Computed values

rev-vdW-DF2 predicts that hafnium disulphide (HfS$_2$) in P-3m1 (on the lattice of PtS2) has an elastic stiffness constant C$_{33}$ of 214.1 GPa, an elastic stiffness constant C$_{44}$ of 72.53 GPa and a polycrystalline Poisson's ratio ν (Hill average) of 0.295.
vdW-DF predicts that chromium dinitride (CrN$_2$) in P-6m2 has an elastic stiffness constant C$_{33}$ of 1083 GPa, an elastic stiffness constant C$_{44}$ of 222.4 GPa, a polycrystalline Poisson's ratio ν (Hill average) of 0.208, an aggregate compressional wave velocity V$_P$ of 10.54 km/s, a shear sound speed (polycrystalline) of 6.403 km/s and an elastic-constant Debye temperature T$_D$ of 1043 K.
GGA-PBEsol predicts that KAlSe$_2$ (potassium aluminum selenide) in I4/mcm has an elastic stiffness constant C$_{33}$ of 90.93 GPa, an elastic stiffness constant C$_{44}$ of 15.17 GPa, a polycrystalline Poisson's ratio ν (Hill average) of 0.237, an aggregate compressional wave velocity V$_P$ of 3.682 km/s, a shear sound speed (polycrystalline) of 2.162 km/s and an elastic-constant Debye temperature T$_D$ of 242.7 K.
GGA-PBEsol predicts that HfTaGe (hafnium tantalum germanide) in I4/mmm has an elastic stiffness constant C$_{33}$ of 336.9 GPa, an elastic stiffness constant C$_{44}$ of 80.16 GPa and a polycrystalline Poisson's ratio ν (Hill average) of 0.320.
HSE predicts that Sr$_2$In$_6$Ge (strontium indium germanide) in P-3m1 has an elastic stiffness constant C$_{33}$ of 60.01 GPa, an elastic stiffness constant C$_{44}$ of 18.62 GPa, a polycrystalline Poisson's ratio ν (Hill average) of 0.306, an aggregate compressional wave velocity V$_P$ of 3.212 km/s, a shear sound speed (polycrystalline) of 1.697 km/s and an elastic-constant Debye temperature T$_D$ of 186.2 K.
HSE predicts that Ca2TaIr4Si3 in P-4m2 has an elastic stiffness constant C$_{33}$ of 255.3 GPa, an elastic stiffness constant C$_{44}$ of 66.92 GPa, a polycrystalline Poisson's ratio ν (Hill average) of 0.355, an aggregate compressional wave velocity V$_P$ of 4.675 km/s, a shear sound speed (polycrystalline) of 2.218 km/s and an elastic-constant Debye temperature T$_D$ of 286.6 K.
GGA-PBEsol predicts that K2CuAuC4 in P4/mmm (on the lattice of Rb2CuAuC4) has an elastic stiffness constant C$_{33}$ of 364.8 GPa, an elastic stiffness constant C$_{44}$ of 1.05 GPa and a polycrystalline Poisson's ratio ν (Hill average) of 0.268.
r²SCAN gives Mn$_3$CdO$_4$ (manganese cadmium oxide) in R-3m an elastic stiffness constant C$_{33}$ of 234.7 GPa, an elastic stiffness constant C$_{44}$ of 52.47 GPa, a maximum spin magnetic moment on a single atom of 4.242 Bohr magnetons, a polycrystalline Poisson's ratio ν (Hill average) of 0.339, an aggregate compressional wave velocity V$_P$ of 6.195 km/s and a shear sound speed (polycrystalline) of 3.055 km/s.
GGA-PBEsol gives Co$_2$PtNiSi$_2$ (cobalt platinum nickel silicide) in P-4m2 an elastic stiffness constant C$_{33}$ of 350.8 GPa, an elastic stiffness constant C$_{44}$ of 64.27 GPa, a polycrystalline Poisson's ratio ν (Hill average) of 0.333, an aggregate compressional wave velocity V$_P$ of 5.800 km/s, a shear sound speed (polycrystalline) of 2.900 km/s and an elastic-constant Debye temperature T$_D$ of 414.9 K.
GGA-PBEsol gives the W-Ru compound WRu$_4$ in I4/m an elastic stiffness constant C$_{33}$ of 487.2 GPa, an elastic stiffness constant C$_{44}$ of 225.4 GPa, a polycrystalline Poisson's ratio ν (Hill average) of 0.281, an aggregate compressional wave velocity V$_P$ of 6.333 km/s, a shear sound speed (polycrystalline) of 3.494 km/s and an elastic-constant Debye temperature T$_D$ of 482.8 K.
GGA-PBEsol predicts that YInF$_6$ (yttrium indium fluoride) in R-3 has an elastic stiffness constant C$_{33}$ of 34.67 GPa, an elastic stiffness constant C$_{44}$ of 37.80 GPa, a polycrystalline Poisson's ratio ν (Hill average) of -0.526, an aggregate compressional wave velocity V$_P$ of 2.623 km/s, a shear sound speed (polycrystalline) of 2.151 km/s and an elastic-constant Debye temperature T$_D$ of 255.2 K.
GGA-PBEsol gives the Ba-Ru-Cu compound BaRu$_3$Cu$_2$ in P6/mmm an elastic stiffness constant C$_{33}$ of 238.0 GPa, an elastic stiffness constant C$_{44}$ of 64.15 GPa, a polycrystalline Poisson's ratio ν (Hill average) of 0.372, an aggregate compressional wave velocity V$_P$ of 4.707 km/s, a shear sound speed (polycrystalline) of 2.126 km/s and an elastic-constant Debye temperature T$_D$ of 279.1 K.
GGA-PBEsol gives Sr2Ag2PtO2Se2 in I4/mmm an elastic stiffness constant C$_{33}$ of 79.56 GPa, an elastic stiffness constant C$_{44}$ of 24.74 GPa, a polycrystalline Poisson's ratio ν (Hill average) of 0.335, an aggregate compressional wave velocity V$_P$ of 3.927 km/s, a shear sound speed (polycrystalline) of 1.956 km/s and an elastic-constant Debye temperature T$_D$ of 247.3 K.
GGA-PBEsol gives CGeLaSiW$_2$ in P4mm an elastic stiffness constant C$_{33}$ of 293.6 GPa, an elastic stiffness constant C$_{44}$ of 93.99 GPa, a polycrystalline Poisson's ratio ν (Hill average) of 0.243, an aggregate compressional wave velocity V$_P$ of 5.676 km/s, a shear sound speed (polycrystalline) of 3.307 km/s and an elastic-constant Debye temperature T$_D$ of 430.5 K.
r²SCAN gives Ba5Sb2OSe in P4/mmm an elastic stiffness constant C$_{33}$ of 68.77 GPa, an elastic stiffness constant C$_{44}$ of 18.79 GPa, a polycrystalline Poisson's ratio ν (Hill average) of 0.251, an aggregate compressional wave velocity V$_P$ of 3.606 km/s, a shear sound speed (polycrystalline) of 2.080 km/s and an elastic-constant Debye temperature T$_D$ of 205.7 K.
GGA-PBEsol gives Sr$_4$Se$_3$ (strontium selenide) in R-3m an elastic stiffness constant C$_{33}$ of 61.52 GPa, an elastic stiffness constant C$_{44}$ of 15.90 GPa, a polycrystalline Poisson's ratio ν (Hill average) of 0.274, an aggregate compressional wave velocity V$_P$ of 3.724 km/s, a shear sound speed (polycrystalline) of 2.078 km/s and an elastic-constant Debye temperature T$_D$ of 213.8 K.
r²SCAN predicts that InAlPSb in P3m1 has an elastic stiffness constant C$_{33}$ of 131.6 GPa, an elastic stiffness constant C$_{44}$ of 25.19 GPa, a polycrystalline Poisson's ratio ν (Hill average) of 0.275, an estimated Vickers hardness (empirical correlation) of 4.673 GPa, an aggregate compressional wave velocity V$_P$ of 4.714 km/s and a shear sound speed (polycrystalline) of 2.626 km/s.
HSE gives Sr5Bi2OSe in P4/mmm an elastic stiffness constant C$_{33}$ of 78.82 GPa, an elastic stiffness constant C$_{44}$ of 23.35 GPa, a polycrystalline Poisson's ratio ν (Hill average) of 0.226, an aggregate compressional wave velocity V$_P$ of 3.754 km/s, a shear sound speed (polycrystalline) of 2.235 km/s and an elastic-constant Debye temperature T$_D$ of 231.7 K.
HSE gives Sr$_2$MgTe$_3$ (strontium magnesium telluride) in P-3m1 an elastic stiffness constant C$_{33}$ of 66.69 GPa, an elastic stiffness constant C$_{44}$ of 25.98 GPa, a polycrystalline Poisson's ratio ν (Hill average) of 0.272, an aggregate compressional wave velocity V$_P$ of 3.718 km/s, a shear sound speed (polycrystalline) of 2.080 km/s and an elastic-constant Debye temperature T$_D$ of 214.1 K.
GGA-PBEsol predicts that La$_2$Ni$_3$MnSi$_4$ (lanthanum nickel manganese silicide) in P-4m2 (on the lattice of La2Ni3MnGe4) has an elastic stiffness constant C$_{33}$ of 144.8 GPa, an elastic stiffness constant C$_{44}$ of 76.11 GPa, a maximum spin magnetic moment on a single atom of 2.660 Bohr magnetons, a polycrystalline Poisson's ratio ν (Hill average) of 0.253, an aggregate compressional wave velocity V$_P$ of 5.209 km/s and a shear sound speed (polycrystalline) of 2.996 km/s.
r²SCAN gives ILu$_3$O$_4$ in P4/mmm (on the lattice of Lu3O4At) an elastic stiffness constant C$_{33}$ of 58.84 GPa, an elastic stiffness constant C$_{44}$ of 6.31 GPa and a polycrystalline Poisson's ratio ν (Hill average) of 0.272.
Measurements on LiTaO3 (R3c) find a longitudinal speed of sound of 6.19 km/s (acoustic velocity for backward Brillouin scattering) and a Debye temperature of 452 K (single crystal, diffraction). Measurements on LiTaO3 (trigonal, R3c) find a Poisson's ratio of 0.207 (298 K, Hill average of measured adiabatic single-crystal elastic constants) and a transverse speed of sound of 3.514 km/s (298 K, Hill average of measured adiabatic single-crystal elastic constants). GGA-PBEsol predicts that paraelectric lithium tantalate has an elastic stiffness constant C$_{33}$ of 283.6 GPa, an elastic stiffness constant C$_{44}$ of 113.1 GPa, a polycrystalline Poisson's ratio ν (Hill average) of 0.231, an aggregate compressional wave velocity V$_P$ of 6.322 km/s, a shear sound speed (polycrystalline) of 3.739 km/s and an elastic-constant Debye temperature T$_D$ of 561.4 K.
GGA-PBEsol gives Zr3Ti3CoSeS in P-6 an elastic stiffness constant C$_{33}$ of 240.6 GPa, an elastic stiffness constant C$_{44}$ of 101.8 GPa, a polycrystalline Poisson's ratio ν (Hill average) of 0.269, an aggregate compressional wave velocity V$_P$ of 6.237 km/s, a shear sound speed (polycrystalline) of 3.507 km/s and an elastic-constant Debye temperature T$_D$ of 458.8 K.
GGA-PBEsol predicts that KNi$_2$Te$_2$ (potassium nickel telluride) in I4/mmm has an elastic stiffness constant C$_{33}$ of 36.20 GPa, an elastic stiffness constant C$_{44}$ of 13.46 GPa, a polycrystalline Poisson's ratio ν (Hill average) of 0.369, an aggregate compressional wave velocity V$_P$ of 2.967 km/s, a shear sound speed (polycrystalline) of 1.353 km/s and an elastic-constant Debye temperature T$_D$ of 159.8 K.
GGA-PBEsol gives AsOYZn in P4/nmm an elastic stiffness constant C$_{33}$ of 116.6 GPa, an elastic stiffness constant C$_{44}$ of 25.17 GPa, a polycrystalline Poisson's ratio ν (Hill average) of 0.289, an aggregate compressional wave velocity V$_P$ of 4.742 km/s, a shear sound speed (polycrystalline) of 2.583 km/s and an elastic-constant Debye temperature T$_D$ of 335.3 K.
r²SCAN predicts that MoIrRu3Ni3 in P-4m2, no. 115 has an elastic stiffness constant C$_{33}$ of 440.2 GPa, an elastic stiffness constant C$_{44}$ of 154.4 GPa, a polycrystalline Poisson's ratio ν (Hill average) of 0.306, an aggregate compressional wave velocity V$_P$ of 6.096 km/s, a shear sound speed (polycrystalline) of 3.224 km/s and an elastic-constant Debye temperature T$_D$ of 459.1 K.
Experiment gives TiO (cubic, Fm-3m) a Debye temperature of 612 K. GGA-PBEsol predicts that ε-titanium monoxide has an elastic stiffness constant C$_{33}$ of 435.7 GPa, an elastic stiffness constant C$_{44}$ of 154.9 GPa, a polycrystalline Poisson's ratio ν (Hill average) of 0.247, an aggregate compressional wave velocity V$_P$ of 9.034 km/s, a shear sound speed (polycrystalline) of 5.236 km/s and an elastic-constant Debye temperature T$_D$ of 801.4 K.
GGA-PBEsol predicts that SrPdP (strontium palladium phosphide) in P6$_3$/mmc has an elastic stiffness constant C$_{33}$ of 106.2 GPa, an elastic stiffness constant C$_{44}$ of 33.49 GPa, a polycrystalline Poisson's ratio ν (Hill average) of 0.308, an aggregate compressional wave velocity V$_P$ of 4.771 km/s, a shear sound speed (polycrystalline) of 2.515 km/s and an elastic-constant Debye temperature T$_D$ of 301.3 K.
r²SCAN predicts that the Rh-Cu compound Rh$_8$Cu in I4/mmm has an elastic stiffness constant C$_{33}$ of 392.9 GPa, an elastic stiffness constant C$_{44}$ of 154.7 GPa, a polycrystalline Poisson's ratio ν (Hill average) of 0.292, an aggregate compressional wave velocity V$_P$ of 5.981 km/s, a shear sound speed (polycrystalline) of 3.241 km/s and an elastic-constant Debye temperature T$_D$ of 451.5 K.
GGA-PBEsol predicts that Hg$_2$Zn$_5$Se$_7$ (mercury zinc selenide) in I-4m2 has an elastic stiffness constant C$_{33}$ of 82.09 GPa, an elastic stiffness constant C$_{44}$ of 31.40 GPa, a polycrystalline Poisson's ratio ν (Hill average) of 0.331, an aggregate compressional wave velocity V$_P$ of 3.811 km/s, a shear sound speed (polycrystalline) of 1.916 km/s and an elastic-constant Debye temperature T$_D$ of 221.5 K.
HSE predicts that the Sc-Ir-Mg compound Sc$_3$Ir$_2$Mg$_3$ in P-62m has an elastic stiffness constant C$_{33}$ of 153.8 GPa, an elastic stiffness constant C$_{44}$ of 41.76 GPa, a polycrystalline Poisson's ratio ν (Hill average) of 0.335, an aggregate compressional wave velocity V$_P$ of 4.704 km/s, a shear sound speed (polycrystalline) of 2.345 km/s and an elastic-constant Debye temperature T$_D$ of 289.7 K.
GGA-PBEsol gives the La-Ru-Ga-Zn compound La$_3$RuGa$_2$Zn$_3$ in P-62m an elastic stiffness constant C$_{33}$ of 121.5 GPa, an elastic stiffness constant C$_{44}$ of 49.45 GPa, a polycrystalline Poisson's ratio ν (Hill average) of 0.296, an aggregate compressional wave velocity V$_P$ of 3.699 km/s and an elastic-constant Debye temperature T$_D$ of 239.9 K.